Simulation summary

Task: estimate the GGA-PBEsol result for trigonal CSiO₄ in P321.
Answer: ΔHf -1.67 eV per atom

Task: estimate the GGA-PBEsol result for tetragonal Hf₂Ag in I4/mmm (+3% biaxial strain in the (001) plane, other dimensions held) (remark: without LO-TO splitting).
Answer: highest optical phonon frequency at Γ 150 cm⁻¹